First-principles data

crystal; symmetry; system; theory; result
Y8AsTe4S3; R-3m; -; r2SCAN+rVV10; "interband part of Im ε(ω) at a photon energy of 3 eV 4.5; interband part of Im ε(ω) at a photon energy of 5 eV 8.1"
EuIrGa2; Cmcm; 151Eu Mössbauer spectrum; r²SCAN; "isomer shift (IS) at the Eu site relative to EuF3 -7.0 mm/s; Eu quadrupole interaction eQV_zz -17.74 mm/s; V_zz at the Eu nucleus -14.1 ×10²¹ V/m²; Eu-site field-gradient asymmetry parameter 0.79"
Au3 Sb4 Sm3; #220; antimony-121 Mössbauer spectra; r2SCAN+rVV10; "isomer shift (IS) at the Sb site relative to InSb 0.52 mm/s; Sb quadrupole interaction eQV_zz 9.88 mm/s; V_zz at the Sb nucleus -22.5 ×10²¹ V/m²; Sb-site field-gradient asymmetry parameter 0.00"
Ba3 La1 S4; #65; -; r2SCAN+rVV10; "volume-normalized absorption cross section of a small nanosphere in water (400–700 nm) 1.6 μm²/μm³; volume-normalized absorption cross section of a small nanosphere in water (700–1350 nm) 23 μm²/μm³"
La1 O4 Sc2; #227; -; r²SCAN; theoretical bandgap 0.00 eV
Ba4 Ir1; #65; iridium-193 Mössbauer spectra; r2SCAN+rVV10; isomer shift at Ir nuclei with respect to a metallic Ir absorber 3.21 mm/s
K2UO3S; Immm; -; r2SCAN shifted to the HSE06 gap; "refractive index in the long-wavelength limit 1.93; high-frequency dielectric constant 3.71; n(589 nm) 2.02; long-wavelength birefringence 0.171; birefringence at a wavelength of 589 nm 0.290; V-number 10"
UTi3S8; C2/m; -; r2SCAN+rVV10; "resistivity–mean free path product along the worst axis 188 ×10⁻¹⁶ Ω m²; transport spin polarization 96 %"